DFT results

formula, symmetry, system, theory, mean outward shift of the defect site's first shell of neighbours [Å], largest shift of a host atom [Å]
ZrMnFeP2, I-4m2, "P_Mn^0, 25-atom supercell", PBEsol, 0.200, 0.201